1. Ta2HfVC3 [Cm]: r2SCAN V/N 12 A^3/atom
2. tetragonal SrAu₂Ga₂ [P4/nmm], pressurized to 2 GPa: r2SCAN+SOC V/N 21 A^3/atom